Calculated properties

formula  theory  result
O on Be–Ni–Be(0001)  PET-MAD (a learned potential)  O adsorption energy at 1/4 ML -5.01 eV; O adsorption energy from 1/4 to 1/2 ML -4.82 eV; O adsorption energy from 1/2 to 1 ML -2.57 eV; upright O vibration at 1/4 ML 503 cm⁻¹
S-doped Cu Σ3(112) GB (GB model 2, interstitial site 3)  PET-MAD (a learned potential)  segregation energy per defect -0.263 eV; boundary energy 0.91 J/m²; excess volume 0.990 Å
S_Ge in the film at the a-Ti0.50Ge0.50/Ge interface (sample 2, site 9, neighbors: 6 Ti, 2 Ge)  r²SCAN (VASP, relaxed)  segregation energy from the bulk -2.43 eV; shift of the electron barrier 0.0092 eV; volume added by the dopant -1.39 Å³
B in a void on the film side of the a-Ti0.50Si0.50/Si interface (sample 4, site 2, coordinated by 1 Ti and 2 Si)  r²SCAN  volume added by the dopant 15.2 Å³; energy left once the dopant is taken out 0.00055 eV; volume change left once the dopant is taken out, in size 0.22 Å³
B substituting for Si in plane 3 (site 1, 4 Si neighbors) at the a-Co0.50Si0.50/Si interface, sample 3  r²SCAN  volume added by the dopant -10.5 Å³; energy left once the dopant is taken out -0.022 eV; volume change left once the dopant is taken out, in size 0.38 Å³
oxygen on a monolayer of Pt on Pt on Ag(111) at -3.7% strain  PET-MAD (a learned potential)  O adsorption energy at 1/4 ML -2.15 eV; O adsorption energy from 1/4 to 1/2 ML -1.46 eV; O adsorption energy from 1/2 to 1 ML -0.171 eV; upright O vibration at 1/4 ML 450 cm⁻¹
atomic oxygen on the Rh(111) surface  HSE06 (our DFT code)  O adsorption energy at 1/4 ML -1.65 eV; O adsorption energy from 1/4 to 1/2 ML -1.46 eV; O adsorption energy from 1/2 to 1 ML -0.815 eV; change in work function at 1/4 ML 1.1 eV
clean Σ5(310) Cu GB  LDA (CP2K, on a learned potential's structure)  specific resistance 0.1468 fΩ m²
Σ = 3 (111) boundary in copper with oxygen occupying interstice 2 and the host atom removed from the spacious site (2-fold cell)  PET-MAD (a learned potential)  segregation energy per defect -0.661 eV; boundary energy -0.167 J/m²; excess volume 1.65 Å
O hopping along Sn(for Si⁰)-Si³⁺-CH2(for O) at a Si(001)/SiO2 interface, model A (entry 2: Si-Si 2.33 Å, Si-O-Si 124°)  PET-MAD (a learned potential)  energy change in the hop 1.63 eV; migration barrier 3.95 eV
oxygen on a +1% strained platinum (111) surface with a layer of iridium just beneath the top atomic layer  BEEF-vdW (Quantum ESPRESSO)  O adsorption energy at 1/4 ML -1.02 eV; O adsorption energy from 1/4 to 1/2 ML -0.63 eV; change in work function at 1/4 ML 0.50 eV; upright O vibration at 1/4 ML 390 cm⁻¹
S for Si in the film (site 2, with 4 Ti, 1 Ge and 3 Si as neighbours) at a contact of amorphous Ti0.50(Si,Ge)0.50 on Si0.5Ge0.5, sample 24  r²SCAN (VASP, relaxed)  segregation energy from the bulk -1.95 eV; shift of the electron barrier 0.0374 eV; volume added by the dopant 7.50 Å³
As hopping along Si⁰-Ge(for Si³⁺)-O at a Si(110)/SiO2 interface, model A (entry 1: Si-Si 2.33 Å, Si-O-Si 125°) with charge -1  HSE06  formation energy relative to the atom in crystalline Si and a host with the same charge 2.66 eV; energy change in the hop -0.555 eV; migration barrier 0.504 eV
(11-23)-plane grain boundary in elemental Ru  r²SCAN (our DFT code, on a learned potential's structure, lead ang: 30)  specific resistance 0.6168 fΩ m²
Σ7(123) grain boundary in Co, second form, with S in hole 1 and P in hole 2  PET-OMATPES (a learned potential)  segregation energy per defect -1.58 eV; boundary energy -0.654 J/m²; excess volume 1.13 Å
Al substituting for Si in plane 2 (site 1, 4 Si neighbors) at the a-Ti0.50Si0.50/Si interface, sample 14  HSE06+SOC  segregation energy from the bulk -1.18 eV; shift of the electron barrier 0.202 eV
Σ3(111) grain boundary in Mo with C at interstitial site 1  PET-MAD (a learned potential)  segregation energy per defect -1.60 eV; boundary energy 0.306 J/m²; excess volume 0.364 Å
a Σ17(410) grain boundary in Cu with C in hole 1 and C in hole 2  PET-MAD (a learned potential)  segregation energy per defect -0.339 eV; boundary energy 0.544 J/m²; excess volume 0.600 Å
atomic oxygen on the Co(0001) surface  BEEF-vdW (VASP)  O adsorption energy at 1/4 ML -2.58 eV; O adsorption energy from 1/4 to 1/2 ML -1.56 eV; O adsorption energy from 1/2 to 1 ML -0.812 eV; change in work function at 1/4 ML 0.70 eV
C hopping along S(for O)-Si⁴⁺-O at a Si(110)/SiO2 interface, model A (around 21: Si-O-Si 141° and 117°) at -2.0% strain  PET-MAD (a learned potential)  formation energy relative to the atom in crystalline Si 2.48 eV; energy change in the hop 1.99 eV
P_Si in the film at the a-Ti0.50Si0.50/Si interface (sample 14, site 4, neighbors: 5 Ti, 3 Si)  HSE06+SOC  segregation energy from the bulk -0.983 eV; shift of the electron barrier 0.013 eV
sample 2 of the contact of amorphous Ti0.33(Si,Ge)0.67 on Si0.5Ge0.5 with Ge replaced by B at plane 4, site 3 (3 Ge and 1 Si neighbours)  r²SCAN (VASP, relaxed)  segregation energy from the bulk 0.199 eV; shift of the electron barrier 0.657 eV; volume added by the dopant -13.4 Å³
oxygen on +6%-strained Pt_ML/Os/Rh(111)  BEEF-vdW (Quantum ESPRESSO, free layers: 2, layers: 4)  O adsorption energy at 1/4 ML -0.88 eV; O adsorption energy from 1/4 to 1/2 ML -0.409 eV; O adsorption energy from 1/2 to 1 ML 0.512 eV; upright O vibration at 1/4 ML 402 cm⁻¹
wide sample 3 of the contact of amorphous Ti0.50(Si,Ge)0.50 on Si0.5Ge0.5 with Ge replaced by Ga at plane 5, site 5 (3 Ge and 1 Si neighbours)  r²SCAN (VASP, relaxed, force limit: 0.01)  segregation energy from the bulk -0.237 eV; shift of the electron barrier 0.337 eV; volume added by the dopant -1.10 Å³